First-principles data

When WReO6 (P4/mmm, no. 123) is calculated with SCAN, the calculated band gap is 0.00 eV. We ran DFT (LDA) on CuAu-ordered Al0.5Ga0.5N (biaxial ε_∥ = -2%, (001) plane) and found that its energy relative to the unstrained cell is 8.063 meV/atom and its mean in-plane stress, positive in tension is -5.907 GPa. When Ag2CuAl (Cm, no. 8) (ordering with Cm symmetry, 100% of pairs unlike) is calculated with DFT (r2SCAN), the lattice constant a is 9.574 Å, the lattice constant b is 2.978 Å, the lattice constant c is 4.552 Å, the density is 8.403 g/cm³ and the mean distance to the nearest neighbour is 2.607 Å. When SnZnTe2 (P-6m2) is calculated with DFT (LDA), the density of states within about 0.2 eV of the Fermi level is 0.233 states/eV per atom. When In2NP (P3m1, no. 156) is calculated with DFT-PBEsol, the formation energy is 0.06 eV per atom. We ran WC on MgSiAs2 (R-3m, no. 166) and found that its density of states within about 0.2 eV of the Fermi level is 0.409 states/eV per atom and its mean Fermi velocity is 6.449 10⁵ m/s. When Mo3C2P (R32, no. 155) is calculated with revPBE, the density of states within about 0.2 eV of the Fermi level is 0.290 states/eV per atom. When ScBi2FeO6 (R3, no. 146) is calculated with SevenNet-0 (machine-learned potential), the bulk modulus is 79 GPa.